Simulation summary

ZrAl2 (P6/mmm) by HSEsol (remark: without LO-TO splitting) -> highest Γ-point phonon frequency 419 cm-1
CuYTe2 (I-42d, tetragonal), in the CuInTe2 lattice by PET-MAD-S 1.6 (machine-learned potential) (remark: without LO-TO splitting) -> highest Γ-point phonon frequency 204 cm-1